r2SCAN+rVV10 run on amorphous SiO2 of low density, reaction Si-O + NH3 → Si-NH2 + H-O of one molecule with one Si-O bond, at one 1.63 Å bond picked as typical, with the attacked Si bonded to 4 O, and the leaving O to 2 Si at an angle of 136° to the bond, in the product (remark: the glass is a bond-switching model) finished: Bader charge on the attacked Si atom = 3.23 e, net atomic charge of the leaving O from Bader analysis = -1.50 e, q_Bader(N of the molecule) = -1.62 e, q_Bader(transferred H) = 0.65 e
r2SCAN+rVV10 run on amorphous MgSiO3, reaction Si-O + H2 → Si-H + H-O of one molecule with one Si-O bond, at one 1.63 Å bond picked as typical, with the attacked Si bonded to 4 O, and the leaving O to 1 Si and 2 Mg at angles of 117° and 125° to the bond, in the product (remark: a learned potential made the glass; other bonds change too) finished: Bader charge on the attacked Si atom = 3.11 e, net atomic charge of the leaving O from Bader analysis = -1.44 e, Bader charge of the molecule-derived attacking H = -0.74 e, q_Bader(transferred H) = 0.61 e
r2SCAN+rVV10 run on SiO2 (amorphous, Si:OH = 6:1, model formula Si36O75H6), reaction Si-OH + CH3OH → Si-OCH3 + H2O of one molecule with one Si-OH bond, at one 1.61 Å bond picked for a low transition state, with the attacked Si bonded to 4 O, and the leaving O to 1 H and 1 Si at an angle of 120° to the bond, with the molecule beside it, before it reacts (remark: the glass is a bond-switching model) finished: Bader charge on the attacked Si atom = 3.26 e, net atomic charge of the leaving O from Bader analysis = -1.51 e, q_Bader(O of the molecule) = -1.19 e, q_Bader(transferred H) = 0.63 e
r2SCAN+rVV10 run on amorphous hydrogenated silicon carbonitride (a-SiCN:H) containing 21 at.% hydrogen (Si46N32C26H28 model), reaction Si-N + H2 → Si-H + H-N of one molecule with one Si-N bond, at one 1.84 Å bond picked for a low product, with the attacked Si bonded to 1 N and 3 C, and the leaving N to 3 Si at angles of 84° and 132° to the bond, with the molecule beside it, before it reacts (remark: the glass is a bond-switching model) finished: Bader charge on the attacked Si atom = 2.76 e, net atomic charge of the leaving N from Bader analysis = -2.22 e, Bader charge of the molecule-derived attacking H = 0.00 e, q_Bader(transferred H) = -0.02 e
r2SCAN+rVV10 run on amorphous SiBCN containing 8 atomic percent hydrogen (modeled as Si28B24N54C8H10), reaction Si-N + CH3OH → Si-OCH3 + H-N of one molecule with one Si-N bond, at one 1.84 Å bond picked for a low transition state and for a low product, with the attacked Si bonded to 4 N, and the leaving N to 3 Si at angles of 108° and 129° to the bond, at the transition state (remark: the glass is a bond-switching model) finished: Bader charge on the attacked Si atom = 3.04 e, net atomic charge of the leaving N from Bader analysis = -2.18 e, q_Bader(O of the molecule) = -1.35 e, q_Bader(transferred H) = 0.67 e
r2SCAN+rVV10 run on non-crystalline silicon oxycarbide containing 9 atom % C but no H (simulation cell Si42C10O64), reaction Si-C + H2S → Si-SH + H-C of one molecule with one Si-C bond, in the product, for one typical 1.88 Å Si–C bond, with the attacked Si bonded to 2 O and 2 C and the leaving C to 4 Si at 87°, 109° and 139° to the bond (remark: the glass is a bond-switching model) finished: Bader charge on the attacked Si atom = 2.89 e, net atomic charge of the leaving C from Bader analysis = -2.23 e, q_Bader(S of the molecule) = -0.57 e, q_Bader(transferred H) = 0.08 e
r2SCAN+rVV10 run on a-SiC:H (42 at.% H, Si40C44H60), reaction Si-H + HBr → Si-Br + H2 of one molecule with one Si-H bond, at one 1.49 Å bond picked for a low product, with the attacked Si bonded to 1 H and 3 C, and the leaving H to 1 Si, before the molecule comes (remark: the glass is a bond-switching model) finished: Bader charge on the attacked Si atom = 2.74 e, net atomic charge of the leaving H from Bader analysis = -0.67 e
r2SCAN+rVV10 run on Si4O5N2 glass, reaction Si-O + HBr → Si-Br + H-O of one molecule with one Si-O bond, activated complex for one scissile bond of 1.62 Å, chosen for a low-energy TS, Si under attack linked to 2 O and 2 N, leaving-group O linked to 2 Si at 132° to that bond (remark: a learned potential made the glass; the attacked bond doesn't fully break) finished: Bader charge on the attacked Si atom = 3.10 e, net atomic charge of the leaving O from Bader analysis = -1.56 e, q_Bader(Br of the molecule) = -0.65 e, q_Bader(transferred H) = 0.64 e
r2SCAN+rVV10 run on amorphous Zn2SiO4, reaction Si-O + H2 → Si-H + H-O of one molecule with one Si-O bond, at one 1.6 Å bond picked as typical, with the attacked Si bonded to 4 O, and the leaving O to 1 Si and 2 Zn at angles of 96° and 149° to the bond, before the molecule comes (remark: a learned potential made the glass) finished: Bader charge on the attacked Si atom = 3.21 e, net atomic charge of the leaving O from Bader analysis = -1.50 e
r2SCAN+rVV10 run on BPSG with an atomic ratio B:P:Si = 3:2:14 (modeled as Si28B6P4O75), reaction Si-O + CH3OH → Si-OCH3 + H-O of one molecule with one Si-O bond, at one 1.63 Å bond picked for a low transition state, with the attacked Si bonded to 4 O, and the leaving O to 1 P and 1 Si at an angle of 151° to the bond, in the product (remark: the glass is a bond-switching model) finished: Bader charge on the attacked Si atom = 3.26 e, net atomic charge of the leaving O from Bader analysis = -1.47 e, q_Bader(O of the molecule) = -1.39 e, q_Bader(transferred H) = 0.70 e
r2SCAN+rVV10 run on HfSiO4 glass, reaction Si-O + HBr → Si-Br + H-O of one molecule with one Si-O bond, at one 1.61 Å bond picked for a low transition state, with the attacked Si bonded to 4 O, and the leaving O to 1 Si and 1 Hf at an angle of 109° to the bond, before the molecule comes (remark: a learned potential made the glass) finished: Bader charge on the attacked Si atom = 3.23 e, net atomic charge of the leaving O from Bader analysis = -1.46 e
r2SCAN+rVV10 run on a-SiOₓ (x = 1.75, Si40O70 model), reaction Si-Si + NH3 → Si-NH2 + H-Si of one molecule with one Si-Si bond, at one 2.32 Å bond picked as typical, with the attacked Si bonded to 3 O and 1 Si, and the leaving Si to 2 O and 2 Si at angles of 106°, 106° and 117° to the bond, before the molecule comes (remark: the glass is a bond-switching model) finished: Bader charge on the attacked Si atom = 2.26 e, net atomic charge of the leaving Si from Bader analysis = 1.89 e
r2SCAN+rVV10 run on porous organosilicate glass (SiCOH) with two methyl groups to three Si (modelled as Si27C18O45H54), reaction Si-O + CH3OH → Si-OCH3 + H-O of one molecule with one Si-O bond, at one 1.62 Å bond picked as typical, with the attacked Si bonded to 3 O and 1 C, and the leaving O to 2 Si at an angle of 139° to the bond, before the molecule comes (remark: the glass is a bond-switching model) finished: Bader charge on the attacked Si atom = 3.16 e, net atomic charge of the leaving O from Bader analysis = -1.64 e
r2SCAN+rVV10 run on organosilicate glass (SiCOH) with 25% of the bridging O atoms replaced by CH2 (Si32C16O48H32 supercell), reaction Si-O + CH3OH → Si-OCH3 + H-O of one molecule with one Si-O bond, at one 1.64 Å bond picked for a low product, with the attacked Si bonded to 3 O and 1 C, and the leaving O to 2 Si at an angle of 135° to the bond, in the product (remark: the glass is a bond-switching model) finished: Bader charge on the attacked Si atom = 3.14 e, net atomic charge of the leaving O from Bader analysis = -1.48 e, q_Bader(O of the molecule) = -1.39 e, q_Bader(transferred H) = 0.67 e
r2SCAN+rVV10 run on borosilicate glass with four B to 15 Si (modelled as Si30B8O72), reaction Si-O + NH3 → Si-NH2 + H-O of one molecule with one Si-O bond, at one 1.61 Å bond picked as typical, with the attacked Si bonded to 4 O, and the leaving O to 2 Si at an angle of 148° to the bond, at the transition state (remark: the glass is a bond-switching model) finished: Bader charge on the attacked Si atom = 3.23 e, net atomic charge of the leaving O from Bader analysis = -1.53 e, q_Bader(N of the molecule) = -1.53 e, q_Bader(transferred H) = 0.57 e
r2SCAN+rVV10 run on amorphous SiOCN containing 11 atomic percent hydrogen (modeled as Si40O40N18C10H14), reaction Si-N + HBr → Si-Br + H-N of one molecule with one Si-N bond, saddle point for a typical Si–N bond (1.73 Å), Si coordinated by 3 O and 1 N, leaving N coordinated by 3 Si, angles to the bond 115° and 122° (remark: the glass is a bond-switching model; the highest of 2 saddles) finished: Bader charge on the attacked Si atom = 3.11 e, net atomic charge of the leaving N from Bader analysis = -2.20 e, q_Bader(Br of the molecule) = -0.67 e, q_Bader(transferred H) = 0.60 e